With r2SCAN+rVV10, we obtain for Ca(N3)2 in Fddd an enthalpy of formation of -0.26 eV per atom. Experiment gives it a formation enthalpy of 3.5 kcal/mol (298 K).
Calculations on ThSb in Fm-3m, No. 225 with r2SCAN+rVV10 yield an enthalpy of formation of -1.09 eV per atom.
Calculations on Y4SbTe3 in Pm-3m, No. 221 with r2SCAN meta-GGA yield an enthalpy of formation of -1.52 eV per atom.
With HSE06 hybrid DFT, we obtain for In5LiO8 in F-43m, No. 216 an enthalpy of formation of -1.62 eV per atom.
With r2SCAN+rVV10, we obtain for CuAg2AsO4 in P1, No. 1 an enthalpy of formation of -0.79 eV per atom.
With r2SCAN meta-GGA, we obtain for ZnHf2N in P6_3/mmc, No. 194 (no spin) an enthalpy of formation of -1.04 eV per atom.
Calculations on Nd4AsTe3 in Cmmm, No. 65 with r2SCAN+rVV10 yield an enthalpy of formation of -1.76 eV per atom.
With r2SCAN meta-GGA, we obtain for double perovskite NbLa2LiO6 an enthalpy of formation of -3.32 eV per atom.
With r2SCAN+rVV10, we obtain for PrCu2Sn2 in I4/mmm an enthalpy of formation of -0.47 eV per atom.
With r2SCAN meta-GGA, we obtain for SnCs2Se3 in C2/m, No. 12 an enthalpy of formation of -1.11 eV per atom.
Calculations on ordered CuAlSe0.5S1.5 in C2, No. 5 with HSE06 hybrid DFT yield an enthalpy of formation of -0.94 eV per atom.
Calculations on RhLaS3 in Pnma, No. 62 with r2SCAN+rVV10 yield an enthalpy of formation of -1.59 eV per atom.